Simulation summary

monoclinic Zn2Co3O8 (C2/m, #12) by DFT (r2SCAN) (remark: the magnetic order is undecided) -> net magnetic moment μ 0.23 μB/atom
cubic RbCo4Sb12 (Im-3, #204) by r2SCAN+rVV10 -> largest atomic magnetic moment 0.35 μ_B, magnetisation μ0M 0.03 T, abs(P(EF)) 100 %, ferromagnetic stabilization energy relative to the lowest competing magnetic order 14 meV per magnetic atom